WAl12 (space group Im-3), neutral tungsten antisite on the aluminum site (WAl), 26-atom cell, Al-rich
functional: PET-OMAD-S (machine-learned potential)
E_form: 1.55 eV

NaOH (space group Pbcm), neutral oxygen vacancy (VO), 24-atom cell, from the pure elements
functional: r2SCAN meta-GGA
remark: doubtful: it includes the strain energy of another functional's geometry
E_form: 3.98 eV

ordered Ge0.25Si0.75O2 (space group P2/m), neutral germanium vacancy (VGe), 48-atom cell, from the pure elements
functional: MACE-MPA-0 (machine-learned potential)
E_form: 9.91 eV

ordered GaP0.5As0.5 (space group Pm), neutral gallium vacancy (VGa) (site 6 of 6), 24-atom cell, from the pure elements
functional: DFT (PBEsol)
remark: doubtful
E_form: 3.74 eV

Sr2RuNbO6 (space group I4/m), neutral strontium vacancy (VSr), 30-atom cell, from the pure elements
functional: DFT (PBE)
E_form: 4.63 eV

WMoB4 (space group P-3m1), neutral Mo vacancy, 48-atom cell, from the pure elements
functional: PET-OMAD-S (machine-learned potential)
E_form: 3.04 eV

MnSe (space group P-3m1), neutral selenium vacancy (VSe), 36-atom cell, Se-rich
functional: LAK
remark: doubtful: it includes the strain energy of another functional's geometry
E_form: 2.87 eV

Ru2Al3 (space group I4/mmm), neutral aluminum antisite on the ruthenium site (AlRu), 25-atom cell, Al-rich
functional: LAK
remark: doubtful: it includes the strain energy of another functional's geometry
E_form: -0.13 eV

stishovite (SiO2) (space group P4_2/mnm), neutral silicon vacancy (VSi), 24-atom cell, Si-rich
functional: DFT (PBE)
remark: doubtful: it includes the strain energy of another functional's geometry
E_form: 13.21 eV

ordered Ge0.9Si0.1 (space group R3m), neutral germanium vacancy (VGe) (site 2 of 9), 30-atom cell, Si-rich
functional: DFT (PBEsol)
remark: doubtful
E_form: 2.36 eV

ordered GeS0.5Se0.5 (space group Pmn2_1), neutral selenium antisite on the sulfur site (SeS), under +2.4% of biaxial strain in the (010) plane (on the ordered crystal's own axes), 32-atom cell, from the pure elements
functional: PET-OMat-S (machine-learned potential)
remark: doubtful: it includes the strain energy of another functional's geometry
E_form: 0.04 eV

ordered ZnTe0.25Se0.75 (space group R3m), neutral zinc antisite on the selenium site (ZnSe) (site 3 of 3), 32-atom cell, from the pure elements
functional: r2SCAN meta-GGA
remark: doubtful: it includes the strain energy of another functional's geometry
E_form: 4.28 eV

β-ZrNCl, neutral chlorine vacancy (VCl), 24-atom cell, from the pure elements
functional: MACE-MPA-0+D3(BJ) (machine-learned potential)
E_form: 3.61 eV

ordered GaSe0.875S0.125 (space group P3m1), neutral selenium vacancy (VSe) (site 2 of 7), 48-atom cell, from the pure elements
functional: PBE+D3(BJ)
E_form: 2.77 eV

Al3PAs2 (space group C222), neutral lithium in an interstitial position (Li_i), 24-atom cell, from the pure elements
functional: r2SCAN meta-GGA
remark: doubtful: it includes the strain energy of another functional's geometry
E_form: 0.46 eV

TlBiS2 (space group R-3m), neutral S interstitial, under +1.5% of biaxial strain in the (0001) plane, 28-atom cell, from the pure elements
functional: DFT (PBE)
E_form: 0.98 eV